Computed values

crystal & system & theory & remark & result \\
\hline
thermal ALD of RuAl on Al/Ru-terminated RuAl(110) from [RuCl2(CO)3]2, then AlH(CH3)2 & doses: 10 Pa for 2 s then 100 Pa for 10 s, with 5 s purges & a mean-field microkinetic model on r²SCAN+rVV10//rev-vdW-DF2 (worse than guessing on published processes) & this model missed its lab check; growth from the precursor alone may be false; the model has no sink for the precursor's carbon, so any that stays limits growth; saturation is unsure, as dense layers rebuild the surface; the slab's lower magnetic state isn't used; no growth of RuAl, with solid C favoured; that may be false, as this functional puts deposition too far uphill & net Al growth per cycle (100 °C) 0.027 atoms/nm²; net Ru growth per cycle (100 °C) 0.00 atoms/nm² \\
thermal ALD of CuAl on Al/Cu-terminated η2-CuAl(001) (axes b < c < a) from [Cu(Me-amd)]2, then AlH3(N(CH3)3) & doses: 10 Pa for 2 s then 100 Pa for 10 s, with 5 s purges, Me-amd: N,N'-dimethylacetamidinate & a mean-field microkinetic model on optB88-vdW//rev-vdW-DF2 (worse than guessing on published processes) & this model missed its lab check; growth from the precursor alone may be false; the precursor already loosens a ligand as it lands; the model has no sink for the precursor's carbon, so any that stays limits growth; unlimited, CVD-like growth from an endless supply of gas, off the film's composition, with solid C favoured; the co-reactant alone keeps depositing its own metal & net Al growth per cycle (400 °C) 1.1e+07 atoms/nm²; net Cu growth per cycle (400 °C) 22 atoms/nm² \\
thermal (non-plasma) ALD process for Ni$_{2}$Al$_{3}$ on Al-terminated Ni$_{2}$Al$_{3}$(10$\bar{1}$1) with sequential cyclopentadienylnickel nitrosyl and Al(CH$_{3}$)$_{3}$ exposures & doses: 10 Pa for 2 s then 100 Pa for 10 s, with 5 s purges & a mean-field microkinetic model on r²SCAN+rVV10//rev-vdW-DF2 (worse than guessing on published processes) & this model missed its lab check; growth from the precursor alone may be false; the model has no sink for the precursor's carbon, so any that stays limits growth; no growth of Ni2Al3, with solid C favoured; that may be false, as this functional puts deposition too far uphill; the co-reactant alone keeps depositing its own metal; not yet steady & net Al growth per cycle (400 °C) 0.00 atoms/nm²; net Ni growth per cycle (400 °C) 0.00 atoms/nm² \\